| formula | space group | case | method | result |
|---|---|---|---|---|
| Zn0.25Mg0.75V2O4 | No. 88 | randomly substituted solid solution | r2SCAN+U | mean nearest neighbour distances (Zn–O) 1.97 Å; mean nearest neighbour distances (Mg–O) 1.97 Å |
| chalcopyrite silver indium selenide(102) surface | - | outermost layer AgInSe2, subsurface AgInSe2, from the bulk band edges | HSE06 | electron affinity 5.04 eV |
| LiFe6Ge4(10-11) surface | No. 166 | outermost layer Li, subsurface FeGe | r2SCAN | work function 3.80 eV |
| Ge7Si25(001) surface | No. 1 | outermost layer GeSi3, subsurface GeSi3 and 4 Si, from the bulk band edges | r2SCAN | ionization potential 5.17 eV |
| orthorhombic Bi2Se3 | Pnma | (101) surface, ending in Se over Se, from the bulk band edges | r2SCAN+rVV10 | electron affinity 4.69 eV |
| Sr2V0.625Sn0.375O4 | No. 139 | randomly substituted solid solution | r2SCAN+U | mean nearest neighbour distances (V–O) 1.94 Å; mean nearest neighbour distances (Sn–O) 2.03 Å |
| β-Si3N4 | P63/m | interstitial H next to interstitial H | PBE0 | binding energy (positive if they attract) (H_i(+1) + H_i(+1) → H_i–H_i(+2)) -0.84 eV; binding energy (positive if they attract) (H_i(-1) + H_i(+1) → H_i–H_i(0)) 3.05 eV; binding energy (positive if they attract) (H_i(-1) + H_i(-1) → H_i–H_i(-2)) -0.37 eV |
| monoclinic ZrO2 | P21/c | Y on Zr's site next to a vacancy of O | HSE06 | net spin moment (charge +1) 0 μB; net spin moment (charge 0) 1 μB; net spin moment (charge -1) 0 μB |